Computed values

r²SCAN ΔSCF on r²SCAN+rVV10 geometries gives a surface Hf atom (bonded to 6 O, and to Cl of the adsorbate; 1.4 Å below the adsorbate-free surface's top heavy atom; one of 3 alike) beside intact adsorbed TiCl4 on bare monoclinic-phase HfO2 (-111) substrate (adsorption density 0.76 nm⁻²) (remark: its lab check passed, but had no case like this; less sure for a transition metal in a compound) a Hf 4f7/2 binding energy shift relative to the substrate peak of 0.14 eV, a Hf 4f7/2 core-level shift excluding final-state screening, relative to the same line of the substrate of 0.12 eV and a Hf 4f7/2 final-state shift vs. the substrate line of 0.02 eV.